r²SCAN run on Mg3HgO4 (C2/m) finished: wavenumber of the lowest-lying optical phonon at the Brillouin zone centre (negative if imaginary) = 87.21 cm^-1, lattice thermal conductivity at room temperature, averaged over x, y and z = 3.912 W/m-K, isotropic average of the lattice thermal conductivity tensor at room temperature in the absence of isotopic disorder = 3.943 W/m-K
HSE06 run on orthorhombic Mo-Al compound MoAl5 (Amm2) finished: wavenumber of the lowest-lying optical phonon at the Brillouin zone centre (negative if imaginary) = 134.8 cm^-1
r²SCAN run on TaNbSb2O10 (Amm2) finished: wavenumber of the lowest-lying optical phonon at the Brillouin zone centre (negative if imaginary) = 65.92 cm^-1, ε∞ (isotropic average) = 3.463, polarization-averaged long-wavelength refractive index = 1.861
r²SCAN run on scheelite-type scandium vanadate (I41/a), -2% biaxial strain in the (110) plane finished: wavenumber of the lowest-lying optical phonon at the Brillouin zone centre (negative if imaginary) = 170.6 cm^-1, ε∞ (isotropic average) = 5.632, polarization-averaged long-wavelength refractive index = 2.373
r²SCAN run on YCo2Ag (P4/mmm), on the lattice of ScCo2Ag finished: wavenumber of the lowest-lying optical phonon at the Brillouin zone centre (negative if imaginary) = 119.4 cm^-1
PBEsol run on wurtzite MgSe (P63mc) finished: wavenumber of the lowest-lying optical phonon at the Brillouin zone centre (negative if imaginary) = 53.85 cm^-1, ε∞ (isotropic average) = 4.725, polarization-averaged long-wavelength refractive index = 2.174, birefringence (ne − no) = 0.031; vs measured: MgSe (phase not stated): refractive index = 2.42 (at 589 nm); MgSe (rock-salt, Fm-3m): electronic permittivity = 5.95
EAM (force field) run on monoclinic Ti-Ta-W compound TiTa2W3 (P2/m) finished: wavenumber of the lowest-lying optical phonon at the Brillouin zone centre (negative if imaginary) = 76.35 cm^-1
r²SCAN run on L12 NbRu3 finished: wavenumber of the lowest-lying optical phonon at the Brillouin zone centre (negative if imaginary) = 133.5 cm^-1
PBEsol run on tetragonal ordered Ba0.8Ca0.2Te (I4/mmm), +0.8% biaxial strain in the (110) plane finished: wavenumber of the lowest-lying optical phonon at the Brillouin zone centre (negative if imaginary) = 25.32 cm^-1
PBEsol run on monoclinic rubidium vanadium bromide (RbVBr6) (C2/m), on the lattice of CsVBr6 finished: wavenumber of the lowest-lying optical phonon at the Brillouin zone centre (negative if imaginary) = 21.17 cm^-1
SOGGA run on rhombohedral ordered HgS0.2Se0.2Te0.6 (R3m) finished: wavenumber of the lowest-lying optical phonon at the Brillouin zone centre (negative if imaginary) = 14.94 cm^-1
MACE-MPA-0 (machine-learned potential) run on cubic Mg-Pd-Cu-Ga compound MgPdCuGa (F-43m) finished: wavenumber of the lowest-lying optical phonon at the Brillouin zone centre (negative if imaginary) = 96.30 cm^-1